Cd3ZnS3Te (space group P3m1), +2% uniaxial strain along [11-20] | CAM-B3LYP | calculated minimum direct band gap 3.096 eV
HfZrPt2AlBi (space group #82), +1% axial strain in the [001] direction | HSE | calculated minimum direct band gap 1.220 eV
ordered Si0.5Ge0.5O2 (space group #164) | HSE | calculated minimum direct band gap 5.517 eV
Na5NpO6 (space group #12), biaxial ε_∥ = +1.5%, (100) plane | HSE | calculated minimum direct band gap 3.287 eV